hexagonal ScTi3N4 (P63/mmc); MACE-MPA-0 (machine-learned potential); isotropic shear modulus μ (Hill approximation): 159.3 GPa; Young's modulus (Voigt–Reuss–Hill average): 391.4 GPa; c11: 461.5 GPa; c12: 128.8 GPa; c13: 133.5 GPa; c33: 447.6 GPa
tetragonal PtFe6Ni7 (P4/mmm), P = 4.5 GPa; DFT (r2SCAN); magnetic moment: 1.58 μB/atom
tetragonal YCuCoGe2 (I-4m2); MACE-MPA-0 (machine-learned potential); c44: 56.81 GPa; ν_VRH: 0.305; longitudinal wave velocity of the polycrystalline aggregate: 4.919 km s⁻¹; polycrystalline shear wave velocity: 2.606 km s⁻¹; θD^el: 340.5 K
tetragonal Ru7Ir (P4/mmm); DFT-PBEsol; D_calc: 13.42 g/cc; average nearest-neighbor distance: 2.639 Å; unit-cell edge length a: 4.543 Å; length of lattice vector c: 5.395 Å; average distance from the Ru site to the atoms in its nearest-neighbour shell: 2.735 Å
orthorhombic Ba3Ti2O7 (Imm2), -1% biaxial strain parallel to (010); hybrid DFT (HSE06); calculated minimum direct energy gap: 3.524 eV
tetragonal La2MnPd3P4 (P-4m2); DFT (r2SCAN) (remark: not the ground state); V/N: 18.2 Å³ per atom
C4H5N3Se5 (P-1); DFT (LDA) (remark: doubtful); conduction-band effective mass: 1.53 m₀
rhombohedral CdCr2GeO6 (R3); DFT-PBEsol; isotropic shear modulus μ (Hill approximation): 85.75 GPa; Young's modulus (Voigt–Reuss–Hill average): 225.6 GPa; c11: 341.3 GPa; c12: 169.6 GPa; c13: 139.6 GPa; c33: 273.0 GPa
trigonal SrGe2Te3 (P-3m1); rVV10+SOC (remark: without LO-TO splitting); maximum zone-center phonon frequency (no LO-TO splitting): 151 cm-1
CaCu5As4 (P-3m1); MVS; DOS within ~0.2 eV of EF: 0.416 states/eV per atom
cubic Ba2PtNiS6 (Fm-3m); PBEsol+SOC; DOS within ~0.2 eV of EF: 1.014 states/eV per atom
tetragonal Pb3Mg2S5 (I4/mmm); DFT (r2SCAN); hole effective mass (harmonic mean over directions): 0.235 m₀